Co1 Fe6 Mn1 (space group I4/mmm) by LDA (remark: doubtful: it includes the strain energy of another functional's geometry) -> energy relative to the P4/mmm order with 0% unlike pairs 13.44 meV/atom